{"formula": "LiInW2O8", "sg": "C2/c", "measured": "density = 7.42 g/cm³ (X-ray density, X-ray diffraction)", "xc": "r2SCAN", "density [g/cm³]": 7.41, "energy above competing phases [meV/atom]": -37, "cohesive energy [eV/atom]": 5.84}
{"formula": "BiSbS2I2", "sg": "Pm", "xc": "r2SCAN", "density [g/cm³]": 4.81, "energy above competing phases [meV/atom]": 40, "cohesive energy [eV/atom]": 2.60}
{"formula": "Sc2CO", "sg": "P6_3/mmc", "xc": "r2SCAN", "density [g/cm³]": 4.03, "cohesive energy [eV/atom]": 6.65}
{"formula": "strontium cobalt platinum oxide (SrCo2PtO6)", "sg": "C2/m", "xc": "r2SCAN", "density [g/cm³]": 6.49, "energy above competing phases [meV/atom]": 0, "cohesive energy [eV/atom]": 4.96}